Simulation summary

r²SCAN+D3(BJ) run on ZrSe2Br2 (C2/m), -3.6% (001) biaxial strain, out-of-plane dimension fixed finished: energy relative to the unstrained cell = 23.33 meV/atom, mean in-plane stress, positive in tension = -4.086 GPa
HSE06 run on Mg2Zn3O5 (Cm), in the Cd2Zn3O5 lattice finished: calculated smallest direct gap = 2.864 eV; vs experiment: Zn0.6Mg0.4O (alloy, wurtzite, P63mc): optical gap = 4.35 eV (film, 298 K, approximate, excitonic absorption edge, barrier layers, optical transmittance)
r2SCAN run on LiYPdSn (F-43m) finished: electron effective mass = 0.53 electron masses
vdW-DF-cx run on SrCaNI (P-3m1), -0.5% biaxial strain in the (0001) plane finished: volume = 24.0 Å³ per atom
PBEsol run on Cd3Hg2Zn3S8 (P3m1) finished: elastic constant C13 = 47.54 GPa, elastic constant C33 = 119.1 GPa, elastic constant C44 = 17.69 GPa, Poisson's ratio (Hill average) = 0.357, longitudinal speed of sound in a polycrystal = 4.125 km/s, transverse speed of sound in a polycrystal = 1.946 km/s
rev-vdW-DF2 run on fluorite-type PtAl2 (Fm-3m), -1.2% uniaxial strain along [111] finished: density of states within about 0.2 eV of the Fermi level = 0.401 states/eV per atom, mean Fermi velocity = 9.755 10⁵ m/s, energy relative to the unstrained cell = 0.982 meV/atom, uniaxial stress, positive in tension = -1.450 GPa
HSE06+D3(BJ) run on gallium selenide (GaSe) (P63/mmc) finished: density of states within about 0.2 eV of the Fermi level = 0.290 states/eV per atom, mean Fermi velocity = 8.613 10⁵ m/s
HSE03 run on GaAl3P2Bi2 (R3m), +0.75% (0001) biaxial strain finished: calculated band gap = 0.00 eV
PBEsol run on CaBi2TiO6 (R3) finished: static dielectric constant = 34.4
HSE06 run on CaMgIn (P4/nmm), at a pressure of 4 GPa finished: density of states within about 0.2 eV of the Fermi level = 0.392 states/eV per atom
LDA run on WPd3 (I4/mmm), at a pressure of 5 GPa finished: density of states within about 0.2 eV of the Fermi level = 0.655 states/eV per atom, mean Fermi velocity = 3.947 10⁵ m/s
MACE-MPA-0 (machine-learned potential) run on La2BCl (R-3m) finished: bulk modulus = 46 GPa
PBEsol run on Sc9HfZr2 (Immm) finished: density of states within about 0.4 eV of the Fermi level = 1.467 states/eV per atom, shear modulus (Hill average) = 32.45 GPa, Young's modulus (Hill average) = 83.61 GPa, highest zone-centre vibration of the computed cell = 208.1 cm⁻¹, energy of mixing from Sc3Zr and Sc3Hf in the I4/mmm structure = 0.061 meV/atom, Poisson's ratio (Hill average) = 0.288
B1WC run on CsKAsH (P3m1), in the CsKPH lattice finished: calculated smallest direct gap = 2.111 eV
mBEEF run on orthorhombic PtSi (Pnma), -1% uniaxial strain along [001] finished: density of states within about 0.2 eV of the Fermi level = 0.212 states/eV per atom, energy relative to the unstrained cell = 1.013 meV/atom, uniaxial stress, positive in tension = -2.243 GPa
vdW-DF-cx run on Fe2Ni3Ag (P4/mmm) (remark: doubtful: it includes the strain energy of another functional's geometry) finished: formation energy = 0.08 eV per atom